formula  space group  functional  result
Ni9SbAs2  P4/mmm  r2SCAN  EFG Vzz (Sb) 1.65 ×10²¹ V/m²; ηQ(Sb) 0.00; Sb quadrupolar coupling constant CQ (absolute value) 21.6 MHz; frequency of the uppermost Sb NQR line 6.49 MHz; EFG Vzz (As) -1.01 ×10²¹ V/m²; ηQ(As) 0.00
Tl2SrMnCl6  R-3  r²SCAN+U+rVV10  mean atoms-in-molecules (AIM) charge on Tl 0.77 e; mean atoms-in-molecules (AIM) charge on Sr 1.62 e; mean atoms-in-molecules (AIM) charge on Mn 1.47 e; mean atoms-in-molecules (AIM) charge on Cl -0.77 e